r²SCAN ΔSCF on r²SCAN+rVV10 geometries run on hydroxyl-covered (0001) face of alpha-Al2O3 bearing 15.3 bridged OH groups per square nanometre, C atom (in a molecule with no bond to the surface; bonded to 3 H and C; one of 2 alike) of intact adsorbed Ru(EtCp)2, areal coverage of 0.73 per square nanometer (remark: not checked against measurements) finished: core-level C 1s binding-energy shift (relative to C bonded to 3 H and C in gaseous Ru(EtCp)2) = -0.97 eV, initial-state part of the C 1s shift (relative to C bonded to 3 H and C in gaseous Ru(EtCp)2) = -0.12 eV, final-state (screening) part of the C 1s shift (relative to C bonded to 3 H and C in gaseous Ru(EtCp)2) = -0.85 eV
HSE06 ΔSCF on r²SCAN+rVV10 geometries run on hydroxylated (010) surface of β-Ga2O3 with OH densities of 5.8 nm⁻² (terminal) and 5.8 nm⁻² (bridging), C atom (in CH3O; bonded to 3 H and O) of the adsorbed product of the step OH* + MeOH → OMe* + H2O, areal coverage of 0.73 per square nanometer (remark: not checked against measurements; the product may have lower forms) finished: C 1s ΔBE vs. C bonded to 3 H and O in MeOH gas = -1.56 eV
HSE06 ΔSCF on r²SCAN+rVV10 geometries run on OH-terminated m-ZrO2(-111) (4.5 bridging OH nm⁻²), C atom (bonded to H and 2 C; one of 5 alike) of intact adsorbed aniline, areal coverage of 0.75 per square nanometer (remark: not checked against measurements; a bond of the surface opens) finished: C 1s XPS binding-energy shift w.r.t. C bonded to H and 2 C in gas-phase benzenamine, averaged over 5 such atoms = -0.60 eV
r²SCAN ΔSCF on r²SCAN+rVV10 geometries run on Ru(0001) surface with a monolayer of hydrogen adsorbed at fcc hollow sites, C atom (in a molecule with no bond to the surface; bonded to H and 2 C; one of 4 alike) of intact adsorbed benzotriazole, areal coverage of 0.99 per square nanometer (remark: not checked against measurements; a charge-transfer final state, so the main line may lie higher) finished: core-level C 1s binding-energy shift (relative to C bonded to H and 2 C in gaseous benzotriazole, a mean over 4 such atoms, after adding the adsorbate-free surface's work function) = -1.39 eV, final-state (screening) part of the C 1s shift (relative to C bonded to H and 2 C in gaseous benzotriazole, a mean over 4 such atoms, after adding the adsorbate-free surface's work function) = -1.76 eV
r²SCAN ΔSCF on HSE06 geometries run on nitrided SiO2/4H-SiC (polar faces), C atom (bonded to 1 H at 1.10 Å and 3 Si at 1.90 to 2.15 Å; 2.2 Å from the defect's centre; 0.9 Å into the amorphous SiO2 from the interface at the Si face (0001) of 4H-SiC) at an O vacancy (charge +1; spin moment 1 μB; 2.0 Å into the amorphous SiO2 from the interface at the Si face (0001) of 4H-SiC) in a stack (remark: atoms' shifts narrowly missed their lab check; one small model of the interface; the mean of any spin-split line; atoms move off their sites; the carrier is trapped on other atoms nearby) finished: ΔBE (C 1s, same atom, with defect minus without) = 0.37 eV
RPBE ΔSCF on r²SCAN+rVV10 geometries run on bare Mo(110), C atom (bonded to 3 H and C; one of 3 alike) of intact adsorbed tBuOH, coverage 0.89 per nm² (remark: not checked against measurements) finished: core-level C 1s binding-energy shift (relative to C bonded to 3 H and C in gaseous tBuOH, after adding the adsorbate-free surface's work function) = -1.07 eV
RPBE ΔSCF on r²SCAN+rVV10 geometries run on bare Ir(111), C atom (in C7H9Ru; bonded to 2 H and 2 C) of the adsorbed product of the step Ru(EtCp)2 → Ru(EtCp)* + EtCp*, coverage 0.98 per nm² (remark: not checked against measurements; the product may have lower forms) finished: core-level C 1s binding-energy shift (relative to C bonded to 2 H and 2 C in gaseous Ru(EtCp)2, after adding the adsorbate-free surface's work function) = -0.19 eV
PBEsol ΔSCF on r²SCAN+rVV10 geometries run on H-terminated Si(100)-(2×1) (one H per dimer atom), C atom (in C5H7CuO2; bonded to H and 2 C) of the adsorbed product of the step Si-H* + Cu(acac)2 → Si-Cu(acac)* + Hacac, areal coverage of 0.85 per square nanometer (remark: not checked against measurements; the product may have lower forms) finished: XPS chemical shift of C 1s vs. C bonded to 4 H in CH4(g) = -2.18 eV
HSE06 ΔSCF on r²SCAN+rVV10 geometries run on α-quartz SiO2(10-10) with 7.6 vicinal silanols per nm², C atom (bonded to 3 H and Al; C-Al 1.95 Å) of intact adsorbed AlMe2Cl, coverage 0.76 per nm² (remark: not checked against measurements) finished: ΔE_B(C 1s) relative to gaseous Me2AlCl (reference C bound to 3 H and Al) = -1.30 eV
HSE06 ΔSCF on r²SCAN+rVV10 geometries run on aminated monoclinic HfO2(001), with 3.8 bridging NH2 and 3.8 bridging OH per nm², C atom (bonded to O and 2 C; one of 2 alike) of intact adsorbed acetylacetone (enol), coverage 0.95 per nm² (remark: not checked against measurements; the surface is metastable, as it has a lower form; at best metastable, as a reacted form is lower; less sure, as electrons probably drifted into a level that the hole pulls down) finished: ΔBE of C 1s with respect to C bonded to O and 2 C in isolated acetylacetone (C-O 1.25 Å, C-C 1.43 to 1.50 Å) = -0.53 eV
PBEsol ΔSCF on r²SCAN+rVV10 geometries run on clean Si0.5Ge0.5(100)-p(2×2) with buckled dimers, C atom (bonded to H, 2 C and Ru; one of 5 alike) of intact adsorbed Ru(EtCp)2, areal coverage of 0.82 per square nanometer (remark: not checked against measurements; one random arrangement of the alloy; partly dissociated, with a bond stretched by over 18%) finished: core-level C 1s binding-energy shift (relative to C bonded to H, 2 C and Ru in gaseous Ru(EtCp)2, a mean over 5 such atoms) = -0.08 eV
r²SCAN ΔSCF on r²SCAN+rVV10 geometries run on bare Cu(111), C atom (in C8H13Pt; bonded to 3 H and Pt; one of 2 alike) of the adsorbed product of the step Pt(MeCp)Me3 → Pt(MeCp)Me2* + Me*, coverage 1.14 per nm² (remark: not checked against measurements; the product may have lower forms) finished: C 1s BE shift (adsorbate-free surface WF added, ref. C bonded to 3 H and Pt in MeCpPtMe3 gas) = -0.54 eV, initial-state part of the C 1s shift (relative to C bonded to 3 H and Pt in gaseous Pt(MeCp)Me3, after adding the adsorbate-free surface's work function) = 1.58 eV, final-state (screening) part of the C 1s shift (relative to C bonded to 3 H and Pt in gaseous Pt(MeCp)Me3, after adding the adsorbate-free surface's work function) = -2.12 eV
HSE06 ΔSCF on r²SCAN+rVV10 geometries run on bare β-Si3N4(0001), C atom (in C6H14NSi; bonded to 2 H and C, and to Si of the surface; C-C 1.54 Å, C-surface Si 1.89 Å) of reacted SiH3(NiPr2) (split into C6H14NSi (on N and Si), H (on Si) and 2 × H (on N)), coverage 0.67 per nm² (remark: not checked against measurements; the surface is metastable, as it has a lower form; other products may be lower) finished: C 1s core-electron binding energy shift (ΔCEBE) relative to C bound to 3 H and C in an isolated SiH3(NiPr2) molecule = -0.98 eV
RPBE ΔSCF on r²SCAN+rVV10 geometries run on bare Co(0001), C atom (bonded to H, C and S, and to Co of the surface; one of 2 alike) of intact adsorbed thiophene, coverage 1.19 per nm² (remark: not checked against measurements; at best metastable, as a reacted form is lower) finished: core-level C 1s binding-energy shift (relative to C bonded to H, C and S in gaseous thiophene, after adding the adsorbate-free surface's work function) = -1.32 eV
HSE06 ΔSCF on r²SCAN+rVV10 geometries run on (0001) surface of AlN with three fluorine atoms for every four outermost aluminum atoms, C atom (in C2H5; bonded to 2 H and C, and to Al of the surface) of reacted ZnEt2 (split into C2H5Zn (on F) and C2H5 (on Al)), areal coverage of 1.00 per square nanometer (remark: not checked against measurements; the slab has an unscreened polarization field; other products may be lower) finished: C 1s CLS relative to C bonded to 2 H, C and Zn in gas-phase DEZ = -0.47 eV